Task: estimate the PET-MAD-S 1.6 (machine-learned potential) result for SrMgF4 in P4/mmm, no. 123.
Answer: wavenumber of the lowest-lying optical phonon at the Brillouin zone centre (negative if imaginary) -59.14 1/cm

Task: estimate the GGA-PBE result for B1 PbSe ((111) biaxial strain, ε = -1%).
Answer: wavenumber of the lowest-lying optical phonon at the Brillouin zone centre (negative if imaginary) 30.04 1/cm

Q: What does GGA-PBEsol give for Ca2ZrTiO6 in Fm-3m, no. 225?
A: The wavenumber of the lowest-lying optical phonon at the Brillouin zone centre (negative if imaginary) is -224.7 1/cm, the relative permittivity εr (electronic contribution, averaged over directions) is 5.364, the n_avg (long-wavelength limit, mean over directions) is 2.316 and the Δn (ne − no) is 0.000.

Q: What does PET-MAD-S 1.6 (machine-learned potential) give for HgZnS2 in P3m1, no. 156?
A: The wavenumber of the lowest-lying optical phonon at the Brillouin zone centre (negative if imaginary) is 37.72 1/cm.

Task: estimate the GGA-PBE result for SrAuAs in P63/mmc, no. 194 ((10-10) biaxial strain, ε = -3%) (remark: doubtful: the k-mesh, or the interpolation on it, may be too coarse).
Answer: wavenumber of the lowest-lying optical phonon at the Brillouin zone centre (negative if imaginary) 47.95 1/cm

Q: What does GGA-PBE give for RhCuAl2 in P4/mmm, no. 123?
A: The wavenumber of the lowest-lying optical phonon at the Brillouin zone centre (negative if imaginary) is 125.8 1/cm.

Q: What does PET-OMat-S (machine-learned potential) give for HfTa2TiSi4 in Pmmm?
A: The wavenumber of the lowest-lying optical phonon at the Brillouin zone centre (negative if imaginary) is -37.82 1/cm.

Task: estimate the GGA-PBEsol result for ZrOSe in F-43m, no. 216.
Answer: wavenumber of the lowest-lying optical phonon at the Brillouin zone centre (negative if imaginary) -115.9 1/cm

Q: What does PET-OMat-S (machine-learned potential) give for HgSiNP in P3m1, no. 156 (under uniaxial strain of +0.75% in the [11-20] direction)?
A: The wavenumber of the lowest-lying optical phonon at the Brillouin zone centre (negative if imaginary) is 67.99 1/cm.

Task: estimate the GGA-PBE result for B2AsSb in P-4m2, no. 115 ((001) biaxial strain, ε = +1%).
Answer: wavenumber of the lowest-lying optical phonon at the Brillouin zone centre (negative if imaginary) 156.0 1/cm

Q: What does GGA-PBE give for InGaBi2 in P-4m2, no. 115?
A: The wavenumber of the lowest-lying optical phonon at the Brillouin zone centre (negative if imaginary) is 25.59 1/cm.

Q: What does PET-OMat-S (machine-learned potential) give for RuIr2NiSi8 in Cm, no. 8?
A: The wavenumber of the lowest-lying optical phonon at the Brillouin zone centre (negative if imaginary) is 72.93 1/cm.